Computed values

CuPbO2 (copper lead oxide) [P4mm], freestanding sheet, number of layers: 1
functional: rev-vdW-DF2
⟨dNN⟩: 2.049 Å
thickness excluding van der Waals radii: 1.634 Å
unit-cell edge length a: 3.856 Å

Ag3As [P63/mmc], neutral As interstitial, 24-atom cell, Ag-rich
functional: DFT (r2SCAN)
defect formation energy: 1.5 eV